At the PBEsol level, MgCd2Sn2Se5 in R-3m shows a formation enthalpy of -0.61 eV atom⁻¹.
At the MACE-MPA-0 (machine-learned potential) level, La3Te2S2 in C2/m shows a formation enthalpy of -1.88 eV atom⁻¹.
According to PBEsol, Na2CdSTe in P3m1 has a formation enthalpy of -0.82 eV atom⁻¹.
According to PET-OMat-S (machine-learned potential), HfPd2NiGe2 in P-4m2 has a formation enthalpy of -0.37 eV atom⁻¹.
According to r2SCAN+rVV10, ScGeSe3 in Cmc2_1 has a formation enthalpy of -1.03 eV atom⁻¹.
When Ba2Si3O8 (P21/c) is measured, the formation enthalpy is -1000.2 kcal/mol (298 K). At the RPA@r2SCAN level, dibarium trisilicate in C2/m shows a formation enthalpy of -2.99 eV atom⁻¹.
At the r2SCAN+D3(BJ)-ATM level, TiTa2NbS8 in P2/m shows a formation enthalpy of -1.35 eV atom⁻¹.
According to MACE-MPA-0 (machine-learned potential), Heusler UNi2In has a formation enthalpy of -0.10 eV atom⁻¹.